Within r2SCAN+rVV10, Al,Ta:HfO2, orthorhombic Pbcn, 12.5% Al + 12.5% Ta on cation sites (fully relaxed Hf24Al4Ta4O64 supercell, one special quasi-random structure) (remark: not checked against measurements) is found to have a total energy difference with respect to the polar Pca2_1 polymorph of -11.9 meV per formula unit.

the non-polar Pbcn phase of HfO2 (at its own relaxed lattice constants) was studied in DFT (LDA) (remark: not checked against measurements), where its total energy difference with respect to the polar Pca2_1 polymorph equals 123.0 meV per formula unit.

antipolar o-HfO2 (Pbca) containing 12.5% Y and 6.25% Ce on a cation basis plus compensating V_O on 3.12% of the O sublattice (fully relaxed Hf26Y4Ce2O62 supercell, one special quasi-random structure) was studied in r2SCAN+rVV10 (remark: not checked against measurements; the polar phase is strongly distorted), where its total energy difference with respect to the polar Pca2_1 polymorph equals -5.4 meV per formula unit.

Hf0.5Zr0.5O2:Sr (6.25 cat%) in the monoclinic P21/c phase with compensating V_O on 3.12% of sites (fully relaxed Hf15Zr15Sr2O62 supercell, one special quasi-random structure) was studied in r2SCAN+rVV10 (remark: not checked against measurements), where its total energy difference with respect to the polar Pca2_1 polymorph equals -14.5 meV per formula unit.